| Crystal | Symmetry | Case | lab value | Method | Remark | Electron affinity (EA) [eV] |
|---|---|---|---|---|---|---|
| 2H-SiC | - | (10-10) slab, 10.7 Å slab, dangling bonds saturated with H | - | PBE+D3 | - | 2.08 |
| InGaZnO4 | R3m | (11-20) slab, 6.6 Å thick film | - | DFT (PBEsol) | - | 4.79 |
| ordered Cd0.75Hg0.25Te | Cm | (010) slab, 4.6 Å thick film | - | DFT (PBEsol) | - | 3.41 |
| ScBS3 | I-4m2 | (100) slab, 6.8 Å thick film | - | DFT (PBE) | - | 5.87 |
| NaO3Cl | P21/m | (001) slab, 6.2 Å thick film | - | HSE06@PBE | - | 0.95 |
| AgBiPI | R3m | (11-20) slab, 8.1 Å thick film | - | DFT (PBEsol) | - | 4.21 |
| ordered Ge0.5Si0.5O2 | Cmmm | (100) slab, 12.3 Å thick film | - | HSE06@PBE | - | 4.99 |
| W2Mo2SeS3Te4 | - | sheet | - | revPBE | doubtful | 4.47 |
| SnGe5 | Imm2 | (010) slab, 6.2 Å slab, dangling bonds saturated with H | - | WC | - | 3.59 |
| ordered Cd0.5Zn0.5O | P3m1 | (11-20) slab, 13.5 Å thick film | - | DFT (PBEsol) | - | 5.18 |
| SnSe2 | Fd-3m | (001) slab, 11.1 Å thick film | SnSe2 (P-3m1): electron affinity = 5.18 eV (n-type) | DFT (PBE) | - | 5.40 |
| ZrO2 | Pca21 | (100) surface, 10.6 Å film | ZrO2 (phase not stated): electron affinity = 2.5 eV | RPBE | doubtful: the cells may differ in a second way, such as a distortion that only some of them made, so their differences needn't come from the stated change | 3.02 |
| In2GaSe3 | Cm | sheet, 2L | - | HSE06@PBE | - | 4.20 |
| rutile-type SiO2 | - | (100) slab, 8.4 Å thick film | SiO2 (amorphous): electron affinity = 0.9 eV (298 K) | DFT (PBEsol) | - | 4.04 |
| 2H-SnS2 | P-3m1 | sheet, 1L | SnS2 (P-3m1): electron affinity = 4.16 eV (single crystal, 300 K, slight surface contamination, possible band bending, XPS and IPES) | PBE+D3(BJ) | - | 5.23 |
| Pb3Sn2Se2Te3 | Imm2 | (010) slab, 6.3 Å thick film | - | DFT-LDA | - | 3.48 |